Computed values

BN (boron nitride) (F-43m, No. 216), point defect Ni_B, lowest-energy configuration for each charge state / HSE (remark: not checked against measurements) / relaxation volume in charge state 0: 8.5 Å^3 / formation energy sensitivity to equibiaxial tensile strain in the (001) plane for the defect with charge 0, ∂E_form/∂ε: -336 meV/% / strain derivative of the defect formation energy under uniaxial tension along [110], charge state 0: -169 meV/%
free-standing (111) slab of polar orthorhombic (Pca21) ZrO2 with 5 cation layers, P ∥ c, 1 HCl(ads) per face, 46 Å² cell / r2SCAN+rVV10 (remark: not checked against measurements; it may have no barrier to the lower form; only metastable) / average bond length of 4-fold coordinated O at the negative polar surface: 2.20 angstrom / mean Bader charge qB of oxygen with 4 cation neighbours at the negatively polarised face: -1.33 e / mean metal–OH distance for OH bonded to 2 metal atoms at the negative polar face: 2.17 angstrom / mean atoms-in-molecules (AIM) charge of OH shared by 2 cations on the negatively poled face: -0.70 e
alpha-quartz silicon(IV) oxide (P3221, No. 154), point defect S_O, charge +2, atom: O with 1 S at 1.78 Å and 2 Si at 1.80 to 1.86 Å, 1.8 Å from the defect / r2SCAN ΔSCF (remark: such values missed their lab check; metastable, as the same atoms form a lower defect; less sure, as charge may have moved towards the hole) / O 1s core-level binding energy shift from the defect-free crystal: 3.99 eV / screening contribution to the O 1s binding-energy shift with respect to the pristine crystal: -1.28 eV
ordered In0.75Al0.25As (P-43m, No. 215), point defect P_Al, ordered phase of the alloy / r2SCAN+rVV10 with HSE06 band edges (remark: spin-orbit coupling matters here, and is left out) / E(+1/+2) - E_VBM: 0.58 eV / E_CBM - E(+1/+2): 0.45 eV / E(0/+1) - E_VBM: 0.89 eV / E_CBM - E(0/+1): 0.15 eV
bare TiN(100), inhibitor layer of CF3COOH (bound by CF3COOH → C2O2F3* + ½ H2), 1.78 nm² cell / rev-vdW-DF2//r2SCAN+rVV10 (remark: r2SCAN+rVV10 missed its lab check on layers' densities and losses) / ΔE per molecule added, θ = 0 → 0.6 nm⁻²: -2.46 eV / ΔE per molecule added, θ = 0.6 → 1.1 nm⁻²: -2.43 eV / ΔE per molecule added, θ = 1.1 → 1.7 nm⁻²: -2.32 eV / ΔE per molecule added, θ = 1.7 → 2.2 nm⁻²: -2.42 eV / ΔE per molecule added, θ = 2.2 → 3.4 nm⁻²: -2.32 eV / ΔE per molecule added, θ = 3.4 → 3.9 nm⁻²: -2.17 eV
the gas-phase reaction Si(CH3)3(NHSi(CH3)3) + HOSiH2OSiH2OH → Si(CH3)3(OSiH2OSiH2OH) + Si(CH3)3(NH2), path: proton relay through the neighboring OH; second reactant: a molecular model of a pair of neighbouring silanols; surface modeled: silica / ωB97M-V//ωB97X-D3(BJ) (remark: not checked against measurements; the direct proton transfer may be lower; part of the path wasn't followed, so the barrier may be higher) / Δ‡H at 298 K (singlet PES, referenced to separated reactants): 58.2 kJ mol⁻¹
uncovered (0001) face of ruthenium, O atom (in O3Ru; bonded to Ru, and to Ru of the surface) of the adsorbed product of the step RuO4 → RuO3* + O*, surface coverage 0.99 nm⁻² / r2SCAN ΔSCF on r2SCAN+rVV10 geometries (remark: not checked against measurements; the product may have lower forms) / ΔEB(O 1s) relative to Ru-bonded O in RuO4 gas with the surface's pre-adsorption work function added: -4.92 eV / O 1s BE shift, initial-state part (adsorbate-free surface WF added, reference: O bonded to Ru in gas-phase RuO4): -1.34 eV / final-state contribution to the O 1s core-level shift relative to O bonded to Ru in gas-phase RuO4, with the work function of the adsorbate-free surface added: -3.58 eV
Hf0.5Zr0.5O2:Ti (6.25 cat%) in the monoclinic P21/c phase, in-plane cell vectors of the polar phase's (001) plane scaled by -1% biaxial strain, own orientation of lowest energy, one special quasi-random Hf15Zr15Ti2O64 cell / r2SCAN+rVV10 / effective coordination number (ECN) of Ti: 5.9 / average first-shell bond length of Ti: 2.009 angstrom / effective coordination number (ECN) of Hf: 6.7 / average first-shell bond length of Hf: 2.118 angstrom / effective coordination number (ECN) of Zr: 6.7 / average first-shell bond length of Zr: 2.128 angstrom
germanium-I, C_Ge–H_i center, total magnetic moment 1 μB for q = 0 and 0 μB for q = -1, metastable configuration at q = 0 / HSE06 + one-dimensional multiphonon theory (remark: it has rearranged away from the named sites; from an extrapolated curve; near or past the s-wave limit, so it only shows fast capture; such values missed their lab check badly, and real capture can be far faster) / direct multiphonon-emission cross section for valence-band hole capture at room temperature, q = -1: 1.3e-13 cm² / direct multiphonon-emission cross section for valence-band hole capture at 150 K, q = -1: 1.5e-13 cm² / direct multiphonon-emission cross section for valence-band hole capture at 450 K, q = -1: 1e-13 cm² / hole capture coefficient Cp at room temperature by direct multiphonon capture, initial charge state -1: 2.5e-06 cm³/s / thermal activation energy of σp near 300 K, hole capture by the defect in charge state -1: -0.01 eV
AlN(0001) with 0.75 ML NH2 + 0.25 ML NH3 on the surface Al atoms, reaction N-H* + Ru(EtCp)(dmpd) → N-Ru(EtCp)* + Hdmpd (Ru(EtCp)(dmpd) = (2,4-dimethylpentadienyl)(ethylcyclopentadienyl)ruthenium), 1.00 nm² surface unit cell / rev-vdW-DF2//r2SCAN+rVV10 (remark: not checked against measurements; the gaseous product is hardly bound there; the polar slab has an unscreened field) / energy of the adsorbed products relative to the separated reactants: 1.52 eV
bare (10-10) surface of GaN, etch step HF(g) → F (on 1 Ga) + H (on 1 N) (HF splitting its H-F bond, starting over Ga and N), 0.99 nm² supercell / HSE06-D3(BJ)//r2SCAN+rVV10 (remark: not checked against measurements) / product energy minus the sum of the isolated reactant energies: -2.73 eV
the aqueous cleavage of the Si-Si bond of SiH2(OH)-SiH2SiH3 (a cluster model of silicon) by HF, 3 further explicit waters, etchant at 1 mol/L, associative path / r2SCAN-D4/SMD//B3LYP-D4 (remark: this method missed its lab check) / free energy of activation ΔG_act (25 °C, max. rise from reactants or any prior minimum): 72.2 kJ mol⁻¹ / log10 of the Eyring rate constant per bond (s⁻¹) at 25 °C and 1 M etchant: 0.1
reduced-density amorphous InGaZnO4 (ρ = 4.75 g cm⁻³), O atom (bonded to 3 In; 3.32 Å from the defect) at an O vacancy (charge 0; the missing O was bonded to 2 In and 1 Ga; nearest metals Ga at 1.9 Å, In at 1.9 Å, In at 2.4 Å, Zn at 3.3 Å and Zn at 3.4 Å) / LAK on r2SCAN geometries (remark: such values missed their lab check; a learned potential made the glass; the structure isn't a minimum in HSE06) / ¹⁷O quadrupolar coupling constant C_Q: 4.99 MHz
an antiparallel bilayer of SnS2 sliding from AbC AcB to AbC BaC stacking, at +2% biaxial strain, sites lettered from the bottom, anions in capitals / DFT-LDA (remark: the same calculation in r2SCAN+rVV10 missed its lab check) / shear domain wall thickness in the FK model: 2.86 nm
freestanding (-101)-oriented monoclinic HfO2 (P21/c) thin film with a thickness of 16 cation layers, clean surface / r2SCAN+rVV10 (remark: not checked against measurements) / separation of cation layers 1 and 2 (layer 1 outermost, mean of the two faces): 1.790 angstrom / separation of cation layers 2 and 3 (layer 1 outermost, mean of the two faces): 1.952 angstrom / separation of cation layers 3 and 4 (layer 1 outermost, mean of the two faces): 1.986 angstrom / separation of cation layers 4 and 5 (layer 1 outermost, mean of the two faces): 1.956 angstrom / separation of cation layers 5 and 6 (layer 1 outermost, mean of the two faces): 1.966 angstrom / separation of cation layers 6 and 7 (layer 1 outermost, mean of the two faces): 1.969 angstrom
Cl⁺ fragment ion production via e⁻ + YCl3(PH3) → YCl2(PH3) + Cl⁺ + 2e⁻ in the gas phase / ωB97M-V//ωB97X-D3(BJ) (remark: not checked against measurements) / Eth (thermochemical, 0 K): 18.75 eV
o-Hf0.5Zr0.5O2(100)/a-SiO2 heterostructure, Si atom (bonded to 3 O at 1.60 to 1.64 Å and 1 Si at 2.42 Å; 1.3 Å from the defect's centre; 3.5 Å into the amorphous SiO2 from the interface) at an O vacancy (charge 0; 3.3 Å into the amorphous SiO2 from the interface) in a stack / HSE (remark: one small model of the interface; the alloy is an ordered stand-in) / Si IAO charge (ground state): 1.42 e
ScAl (Pm-3m), 0.2 at.% excess Sc / PBEsol + transition-state theory with r2SCAN vibrations (remark: the same calculation in r2SCAN missed its lab check on diffusion in compounds; a lower path may exist) / activation energy for net-transport (not tracer) diffusion of Sc at 300 °C: 2.54 eV / log₁₀ of the Sc diffusivity for net mass transport (not the tracer diffusivity) in cm²/s at 100 °C: -35.5 / log₁₀ of the Sc diffusivity for net mass transport (not the tracer diffusivity) in cm²/s at 300 °C: -24.3 / log₁₀ of the Sc diffusivity for net mass transport (not the tracer diffusivity) in cm²/s at 400 °C: -20.8
reaction Al(CH3)3* → Al(CH3)2* + CH3* on Al/Ni-terminated NiAl(110) precovered with 3.2 CH2CHCH2 per nm², 0.94 nm² surface supercell / harmonic transition-state theory on RPBE//rev-vdW-DF2 (remark: the saddle has no imaginary mode on a rigid slab; may be too fast, as any rise to the separated fragments isn't counted; the reactant is unbound in this method, so this means little) / log10(k1/s⁻¹), forward step, T = 200 °C: 5.4 / log10(k1/s⁻¹), forward step, T = 300 °C: 6.4 / log10(k1/s⁻¹), forward step, T = 400 °C: 7.1
the reaction CH3CCH* → CH3CC* + H* on Al/Co-terminated CoAl(110) / optB88-vdW//rev-vdW-DF2 (remark: the same calculation in rev-vdW-DF2 missed its lab check) / forward barrier Ea,fwd, referenced to the adsorbed reactant: 1.03 eV / Ea,app (from the gas-phase reactant): -1.75 eV
tetragonal (P42/nmc) Hf0.5Zr0.5O2 with Si on 12.5% of the cation sites, stress-free, one quasi-random Hf14Zr14Si4O64 cell / DFT-LDA (remark: the same calculation in r2SCAN+rVV10 missed its lab check; the tetragonal cell is distorted, and is tetragonal only on average) / energy relative to the antipolar Pbca phase: -126.1 meV per formula unit
interstitial Cu in amorphous MgAl2O4, +1 charge state, average over supercells / HSE06 on r2SCAN geometries (remark: not checked against measurements; a learned potential made the glass) / activation barrier for moving 10 Å from the ground-state site: 1.64 eV
near-interfacial V_O in an amorphous Al2O3/InGa3Zn2O8 bilayer, both layers amorphous, z = 4.2 Å into a-Al2O3 (z = 0 at interface 1), bonding neighbors: 4 Al / HISS (remark: one site in one model; a lower structure may be missing; the same calculation in HSE06 missed its lab check) / disproportionation energy U_eff for 2 D^q → D^(q+1) + D^(q−1), q = +1: -1.09 eV
rutile TiO2 with 1 Al for Ti and 1 Ta for Ti in 8 formula units, lowest arrangement found, (101) film clamped to the lattice of SnO2, space group P1, the ideal rutile cell's axes / DFT-LDA (remark: not checked against measurements; for one orientation of the dopants; undoped rutile TiO2 comes out much too soft; includes local shifts around the defects) / average a-axis polar displacement of titanium atoms: 0.037 angstrom / mean polar off-centring of titanium along the b axis: 0.009 angstrom / average polar displacement of Ti along c: 0.013 angstrom / point-charge polarization with formal ionic charges: 5.0 μC/cm²